Computed values

formula; case; theory; remark; shortest lattice constant [Å]; middle lattice constant [Å]; longest lattice constant [Å]; volume per formula unit [Å³]; largest displacement from an ideal site [Å]
defect-pyrochlore polymorph of PbTiO3; stress-free, space group Cc; r2SCAN+rVV10; "not checked against measurements; the defect-pyrochlore cell's phonons weren't tested"; 9.508; 10.912; 11.275; 73.02; 1.79
Pb-doped anatase TiO2 with 1 Pb on the Ti sublattice and 2 H at interstitial sites per 8 f.u.; lowest-energy configuration found, zero stress, space group P2; r2SCAN+rVV10; not checked against measurements; 3.753; 3.753; 10.703; 37.67; 1.01
Ga-doped anatase TiO2 with 2 Ga substituting for Ti and 1 oxygen vacancy per 12 formula units; most stable of the configurations tested, unstressed C2/m structure; r2SCAN+rVV10; not checked against measurements; 3.688; 3.805; 9.810; 34.40; 1.21
NaNbO3 in the hexagonal 4H structure; stress-free, space group Cc; r2SCAN+rVV10; "not checked against measurements; functionals give different forms of the 4H hexagonal cell; the 4H hexagonal cell's phonons weren't tested"; 5.634; 5.634; 9.703; 65.66; 1.16